DFT results

At the rVV10 level, a free-standing 2D crystal of C (carbon) (Fmmm) (layer count 4) shows a cleavage energy of 0.46 J/m2. According to PBEsol, TiWTa4Al18 (Cmmm) has a mean distance from W to its 12 nearest neighbours of 2.798 Å. According to PBE, CoNi3Si8 (Cmmm) has a density of states within about 0.4 eV of the Fermi level of 0.219 states/eV per atom. According to PBE+D3(BJ), ordered In₀.₅Ga₀.₅Se (R3m) has a mean electron mass of 0.07 m_e. According to r2SCAN, the point defect v_O⁰ (site 4 of 4) in magnesium cadmium oxide Mg₅Cd₂O₇ (C2/m) (42-atom cell, μ_i = μ_i(pure element)) has a defect formation energy of 4.65 eV. At the PBEsol level, ordered AlAs₀.₅P₀.₅ (P-4m2) shows a density of 3.065 g/cm³, a mean distance to the nearest neighbour of 2.400 Å, a mean distance from P to its 4 nearest neighbours of 2.386 Å and a mean distance from As to its 4 nearest neighbours of 2.442 Å. According to PBE, the point defect v_Li⁰ in ordered Na₀.₅Li₀.₅ScTe₂ (P4/mmm) (32-atom cell, μ_i = μ_i(pure element)) has a defect formation energy of 2.24 eV. According to PBE, ordered Ba₀.₅Sr₀.₅Zr₀.₅Ti₀.₅O₃ (F-43m) has a mean electronic relative permittivity of 5.473, a long-wavelength refractive index (mean over directions) of 2.340 and a birefringence (extraordinary less ordinary index) of 0.000.